- NbSrCsO₄ [P2₁/m]: r2SCAN average Bader volume of Cs 38.5 Å³, average Bader volume of Sr 18.3 Å³, average Bader volume of Nb 11.7 Å³, average Bader volume of O 19.8 Å³
- Mn₅Ti₃B₂ [P4/mbm]: r2SCAN Ti 3d orbital occupancy per atom 2.9, Ti 3d-band center vs. E_F (occupied states) -1.82 eV, Mn 3d orbital occupancy per atom 5.8, Mn 3d-band center vs. E_F (occupied states) -2.35 eV, B 2p orbital occupancy per atom 2.8, B 2p-band center vs. E_F (occupied states) -3.78 eV